Calculated properties

SrY4Se5 in R-3m, [0001]–[1-100] shear strain: +0.75% by GGA-PBEsol => density of states within about 0.2 eV of the Fermi level 0.387 states/eV per atom, energy relative to the unstrained cell 0.272 meV/atom, shear stress 0.479 GPa
BaPdGa6 in P4/mmm, -1% biaxial strain in the (001) plane by r²SCAN (remark: doubtful) => density of states within about 0.2 eV of the Fermi level 0.310 states/eV per atom
ScAu2Zn in Fm-3m by r²SCAN => density of states within about 0.2 eV of the Fermi level 0.470 states/eV per atom, mean Fermi velocity 7.572 10⁵ m/s, shear modulus (Hill average) 22.89 GPa, Young's modulus (Hill average) 64.64 GPa, elastic constant C11 138.3 GPa, elastic constant C12 113.7 GPa
Hf2Si in P-62m by BEEF-vdW => density of states within about 0.2 eV of the Fermi level 0.432 states/eV per atom, shear modulus (Hill average) 87.30 GPa, Young's modulus (Hill average) 217.7 GPa, energy relative to the I4/mcm structure 77.21 meV/atom, Poisson's ratio (Hill average) 0.247, longitudinal speed of sound in a polycrystal 4.812 km/s
Ni7Ir in P4/mmm by HSE06 => density of states within about 0.2 eV of the Fermi level 0.326 states/eV per atom, spin polarisation near the Fermi level -39.27 %, largest spin moment on one atom 1.041 μB
V3Pd2Pt in P4/mmm by AM05 => density of states within about 0.2 eV of the Fermi level 0.850 states/eV per atom
V2Cu in Fmmm, (001) plane strained biaxially by +2.4% by SG4 (remark: doubtful: the k-mesh, or the interpolation on it, may be too coarse) => density of states within about 0.2 eV of the Fermi level 0.898 states/eV per atom
PdV2Se6 in C2/m by optPBE-vdW => density of states within about 0.2 eV of the Fermi level 0.687 states/eV per atom
Ba5Si in P4/mmm by r²SCAN => density of states within about 0.2 eV of the Fermi level 1.364 states/eV per atom, shear modulus (Hill average) 4.65 GPa, Young's modulus (Hill average) 12.32 GPa, elastic constant C11 23.94 GPa, elastic constant C12 8.66 GPa, elastic constant C13 6.76 GPa
A15 V3Ge in Pm-3n, +1.5% uniaxial strain along [110] by vdW-DF3-opt1 => density of states within about 0.2 eV of the Fermi level 1.515 states/eV per atom, energy relative to the unstrained cell 0.359 meV/atom, uniaxial stress, positive in tension 1.873 GPa
LuVF6 in Fm-3m by r²SCAN+SOC (remark: doubtful: the average over energy may be far from the value at the Fermi level itself, and can even change the other way) => density of states within about 0.2 eV of the Fermi level 0.935 states/eV per atom
bcc Ti by LDA => density of states within about 0.2 eV of the Fermi level 2.020 states/eV per atom, mean Fermi velocity 3.230 10⁵ m/s